Au3Mg4Sb [I4/mmm] | LDA | cell volume per atom: 18.2 Å3/atom